Calculations on interstitial Ag in HfO2 in Pca21 (in the growth that favours it most) with r2SCAN with HSE06 band edges (remark: further charges may be stable) yield an E_f(q = +3, E_F = E_VBM) of 0.81 eV, an E_f(q = +2, E_F = E_VBM) of 1.68 eV, an E_f(q = +1, E_F = E_VBM) of 3.05 eV, an E_f(q = 0, E_F = E_VBM) of 7.60 eV and an E_f(q = -1, E_F = E_VBM) of 11.71 eV. With r2SCAN with HSE06 band edges, we obtain for Mg substituting for Li (Mg_Li) in lithium metaborate in I-42d, #122 (Δμ at the growth limit of lowest defect ΔH_f) (remark: further charges may be stable) an E_f(q = +1, E_F = E_VBM) of -3.42 eV and an E_f(q = -1, E_F = E_VBM) of 14.95 eV. Calculations on a vanadium vacancy (Vac_V) in CuMgVO4 in Cmcm, #63 with r2SCAN with HSE06 band edges (remark: further charges may be stable) yield a number of unpaired electrons per defect of charge -1 of 4, a number of unpaired electrons per defect of charge -2 of 3 and a number of unpaired electrons per defect of charge -3 of 2. With r2SCAN with HSE06 band edges, we obtain for F substituting for O (F_O) in Ba2Hf3O8 in C2/m, #12 (8j site at (0.09, 0.22, 0.89)) (remark: further charges may be stable) a PL band width W(300 K) for hole capture by the 0 state of 0.70 eV.